First-principles data

| compound | symmetry | system | theory | remark | result |
|---|---|---|---|---|---|
| Cd3ZnS2Se2 (010) | Cm | 6.2-Å-thick slab | DFT (LDA) | - | calculated band gap 2.13 eV |
| GeSnSiN4 | Pm | - | SevenNet-l3i5+D3(BJ) (machine-learned potential) | - | bulk modulus 163 GPa |
| AlSc2N3 | I4/mmm | - | r2SCAN+rVV10 | - | calculated band gap 0.65 eV |
| HfNb2CN2 | P-3m1 | - | DFT-PBEsol | - | density of states within about 0.2 eV of the Fermi level 0.360 states/eV per atom |
| TiSiC2 | P6_3mc | Ta_Ti center, substitution level 1/8 | DFT-PBEsol | - | lattice constant a 3.173 Å; lattice constant c 10.68 Å; mean distance from the doped site to its 4 nearest neighbours 2.030 Å; change in volume per atom 0.590 % |
| Y3Sc2AlN6 | P3m1 | C substituting for N (site 2 of 6), 5.56% C | DFT (r2SCAN) | - | lattice constant a 3.293 Å; lattice constant c 16.08 Å; mean distance from the doped site to its 6 nearest neighbours 2.431 Å; change in volume per atom 0.640 % |
| Mg2CdZnS4 | R3m | neutral Mg_Zn center, vs. pure elements, 32 atoms/cell | r2SCAN+rVV10 | doubtful: it includes the strain energy of another functional's geometry | formation energy -1.47 eV |
| CdInGaS4 | Ama2 | - | r2SCAN+D3(BJ) | doubtful: it includes the strain energy of another functional's geometry | energy of mixing from CdIn2S4 and CdGa2S4 in the Ama2 structure -19.62 meV/atom |